Q: What does r2SCAN+rVV10 give for tetragonal Sr3ZnON2 [P4/mmm]?
A: The computed band gap is 1.2 eV.

Q: What does DD-RSH-CAM with spin-orbit coupling give for Cd2Si(P2O7)2 [C2/c]?
A: The computed band gap is 9.0 eV.

Q: What does evGW0 give for Mg2Cd3Se5 [I-4m2]?
A: The computed band gap is 2.8 eV.

Task: estimate the r2SCAN result for cubic Mg3NF3 [Pm-3m].
Answer: computed band gap 4.5 eV